Fe3La2B5 in C2 by r2SCAN meta-GGA -> ρλ figure of merit along the worst transport axis 56.2 ×10⁻¹⁶ Ω m²
ZnIr2NiSc4 in R-3m by r2SCAN meta-GGA -> ρλ figure of merit along the worst transport axis 13.3 ×10⁻¹⁶ Ω m²
Bi3Te2Se2 in C2/m by r²SCAN+rVV10 -> ρλ figure of merit along the worst transport axis 52.3 ×10⁻¹⁶ Ω m²
Pt4FeY2Ge3 in P-4m2 by r2SCAN meta-GGA -> ρλ figure of merit along the worst transport axis 326 ×10⁻¹⁶ Ω m²
NiMg3 in P4_2/mnm by r2SCAN meta-GGA -> ρλ figure of merit along the worst transport axis 18.6 ×10⁻¹⁶ Ω m²
Hf3Mn2Zn in P4/mmm by r2SCAN meta-GGA -> ρλ figure of merit along the worst transport axis 32.8 ×10⁻¹⁶ Ω m², charge-current spin polarization Pj 8 %
BiCuPd4 in C2/m by r2SCAN meta-GGA -> ρλ figure of merit along the worst transport axis 17.3 ×10⁻¹⁶ Ω m²
SnAlNb6 in Amm2 by r2SCAN meta-GGA -> ρλ figure of merit along the worst transport axis 32.0 ×10⁻¹⁶ Ω m²
SnTiZrC in P-3m1 by r2SCAN meta-GGA -> ρλ figure of merit along the worst transport axis 57.5 ×10⁻¹⁶ Ω m²
RhMgGe2 in Cmcm by r2SCAN meta-GGA -> ρλ figure of merit along the worst transport axis 22.1 ×10⁻¹⁶ Ω m²
PtLaTe in C2/m by r²SCAN+rVV10 -> ρλ figure of merit along the worst transport axis 891 ×10⁻¹⁶ Ω m²
BePt2Nb in P4/mmm by r2SCAN meta-GGA -> ρλ figure of merit along the worst transport axis 16.9 ×10⁻¹⁶ Ω m²
Sc2Mn3Ir in C2/m by r2SCAN meta-GGA -> ρλ figure of merit along the worst transport axis 17.6 ×10⁻¹⁶ Ω m², charge-current spin polarization Pj 15 %
Ca2YNi6Zn9 in P6/mmm by r2SCAN meta-GGA -> ρλ figure of merit along the worst transport axis 19.5 ×10⁻¹⁶ Ω m²
Fe2C in P-31m by r2SCAN meta-GGA -> ρλ figure of merit along the worst transport axis 13.8 ×10⁻¹⁶ Ω m², charge-current spin polarization Pj -28 %
Li3NiP2O8 in C2/m by r²SCAN+U -> ρλ figure of merit along the worst transport axis 237 ×10⁻¹⁶ Ω m², charge-current spin polarization Pj 100 %
CuBaSe2 in P4/nmm by r²SCAN+rVV10 -> ρλ figure of merit along the worst transport axis 112 ×10⁻¹⁶ Ω m²
U3MgCs2O12 in R-3m by r2SCAN meta-GGA -> ρλ figure of merit along the worst transport axis 72.8 ×10⁻¹⁶ Ω m², charge-current spin polarization Pj -5 %
Al3RhCa3Si2 in P-62m by r2SCAN meta-GGA -> ρλ figure of merit along the worst transport axis 22.5 ×10⁻¹⁶ Ω m²
Nb3Si2 in P4/mbm by r2SCAN meta-GGA -> ρλ figure of merit along the worst transport axis 17.9 ×10⁻¹⁶ Ω m²
ScLaSb2 in R-3m by r²SCAN+rVV10 -> ρλ figure of merit along the worst transport axis 75.5 ×10⁻¹⁶ Ω m²
Ga2PdIrBa in P4/nmm by r2SCAN meta-GGA -> ρλ figure of merit along the worst transport axis 26.7 ×10⁻¹⁶ Ω m²
CuGeP2 in I-42d by r2SCAN meta-GGA -> ρλ figure of merit along the worst transport axis 14.5 ×10⁻¹⁶ Ω m²
Sn2Pd2Mg2Ca in R-3m by r2SCAN meta-GGA -> ρλ figure of merit along the worst transport axis 43.0 ×10⁻¹⁶ Ω m²